DFT results

Compound & System & Method & Remark & Result \\
\hline
reduced-density amorphous InGaZnO$_{4}$ (ρ = 5.24 g cm⁻³) & O atom (bonded to 2 In, 1 Ga and 1 Zn at 1.82 to 2.65 Å), quenched sample no. 6, free of defects & r2SCAN with semicore states & such values missed their lab check; a learned potential made the glass & electric quadrupole coupling constant C_Q of the O-17 nucleus -4.24 MHz \\
wurtzite-structure Al$_{0.75}$Sc$_{0.25}$N with 8.33% of its cation sites occupied by Ga & (0001) film, equibiaxial strain -3%, one SQS realization (Al$_{32}$Sc$_{12}$Ga$_{4}$N$_{48}$), lowest unconstrained path found for polarization switching in 48 f.u. & LDA & not checked against measurements & ferroelectric switching barrier 88.3 meV per formula unit \\
decomposition of surface-bound CH$_{3}$CH$_{2}$I to surface-bound CH$_{2}$CH$_{2}$I and hydrogen adatom on Ir(111) & - & harmonic transition-state theory on optB88-vdW//rev-vdW-DF2 & the same calculation in rev-vdW-DF2 missed its lab check on barriers; further bonds break past the saddle & log10 of the forward rate constant in s⁻¹ at 200 °C 11.2; log10 of the forward rate constant in s⁻¹ at 300 °C 11.5; log10 of the forward rate constant in s⁻¹ at 400 °C 11.7; log10 of the reverse rate coefficient in s⁻¹ per surface site at 300 °C, for unit coverages of the reacting species 10.4; log10 γ at 300 °C, γ = reaction probability per gas-surface collision 0.0 \\
bare Mo(110) & C atom (in C5H15N2Si; bonded to 3 H and N; C-N 1.45 Å; one of 2 alike) of reacted SiMe2(NMe2)2 (split into C5H15N2Si (on Mo) and CH3 (on Mo)), coverage 0.89 per nm² & RPBE ΔSCF on r2SCAN+rVV10 geometries & not checked against measurements; other products may be lower & chemical shift of the carbon 1s binding energy relative to C with 3 H and one N as neighbours in bis(dimethylamino)dimethylsilane vapour, with the surface's pre-adsorption work function added -1.08 eV \\
orthorhombic antipolar Hf$_{0.5}$Zr$_{0.5}$O$_{2}$ (space group No. 61, Pbca) containing yttrium on 6.25% of its cation sites and charge-balancing oxygen vacancies on 1.56% of its O sites & Hf$_{15}$Zr$_{15}$Y$_{2}$O$_{63}$ SQS supercell, one configuration, matched to the polar phase's (111) plane at +2% biaxial strain, own lowest-energy orientation & r2SCAN+rVV10 & not checked against measurements & total energy difference with respect to the Pca2_1 ferroelectric film -8.9 meV per formula unit \\
aqueous cleavage of the Si-O bond of Si(C3H7)(OH)2-OSiH3 (a cluster model of a low-k film or a silane's monolayer) by F⁻ & 3 extra explicit H2O, [etchant] = 1 M, associative pathway & PBE0-D3(BJ)/SMD//B3LYP-D4 & this method missed its lab check; the change with temperature is unreliable & log10 k (Eyring, per bond, k in s⁻¹, 80 °C, 1 M etchant) 0.6 \\
P21/c ZrO$_{2}$ with 12.5% of the cations replaced by B, charge-balanced by O vacancies at 3.12% site concentration & zero stress, one Zr$_{28}$B$_{4}$O$_{62}$ special quasirandom structure (SQS) & LDA & not checked against measurements; the polar phase is strongly distorted & energy difference from the polar Pca2_1 phase, E − E(Pca2_1) -45.2 meV per formula unit \\
MoOCl$_{4}$ adsorbate on a Mo/Si-terminated (110) slab of tetragonal MoSi$_{2}$ & - & r2SCAN+rVV10//rev-vdW-DF2 & the same calculation in rev-vdW-DF2 missed its lab check on binding energies & free energy of adsorption with harmonic vibrational contributions at 200 °C and 10 Pa -3.77 eV; free energy of adsorption with harmonic vibrational contributions at 300 °C and 10 Pa -3.49 eV; free energy of adsorption with harmonic vibrational contributions at 400 °C and 10 Pa -3.22 eV \\
diamond-cubic Ge & B-P pair (B$_{Ge}$–P$_{Ge}$), at the measured lattice, charge 0, atom: Ge with 1 P at 2.45 Å and 3 Ge at 2.46 to 2.49 Å, 2.4 Å from the defect & r2SCAN ΔSCF & such values missed their lab check; one k-point can split like atoms by about 0.3 eV & ΔBE(Ge 2p) vs. defect-free bulk 0.36 eV; initial-state contribution to the Ge 2p core-level shift relative to the perfect crystal 0.34 eV; final-state term of the Ge 2p CLS (referenced to the defect-free bulk) 0.02 eV \\
bilayer of a-Al$_{2}$O$_{3}$ on top of a-InGaZn$_{4}$O$_{7}$ & Zn atom (bonded to 4 O at 1.89 to 2.07 Å and 1 Zn at 2.70 Å; 3.2 Å from the defect's centre; 4.4 Å into the amorphous InGaZn4O7 from the interface) at C on O's site with added H (charge +3; 1.8 Å into the amorphous InGaZn4O7 from the interface) in a stack & HSE06 & one small model of the interface; includes a wider rearrangement of the stack; a lower structure may be missing & ground-state IAO charge of Zn 1.50 e \\
polar orthorhombic (Pca21) HfO2 with Nb on 12.5% of the cation sites and N on 6.25% of the anion sites & stress-free, one quasi-random Hf28Nb4O60N4 cell, uniform polarization reversal with the polar and spacer layers swapping roles & PBEsol & not checked against measurements & ferroelectric switching barrier 97.8 meV per formula unit; end-point energy difference of the switching path (final minus initial) at fixed dopant arrangement 40.7 meV per formula unit; ferroelectric polarization P$_{s}$ along c, half of the total reversal 2P_s 56.0 μC/cm² \\
α-cristobalite SiO2(101) with 4.9 single silanols per nm² & surface Si atom (bonded to 3 O, and to N of the adsorbate; 1.4 Å below the adsorbate-free surface's top heavy atom) beside reacted HNCO (turned into CH2NO2 (with OH from the slab, on Si)), coverage 0.61 per nm² & r2SCAN ΔSCF on r2SCAN+rVV10 geometries & its lab check passed, but had no case like this; other products may be lower & Si 2p3/2 XPS binding energy referred to the vacuum level of the surface before adsorption and calibrated to a single measured peak 108.65 eV; Si 2p3/2 core-level shift with respect to the substrate line 0.01 eV; initial-state contribution to the Si 2p3/2 core-level shift relative to the substrate peak 0.07 eV; final-state contribution to the Si 2p3/2 core-level shift relative to the substrate peak -0.06 eV \\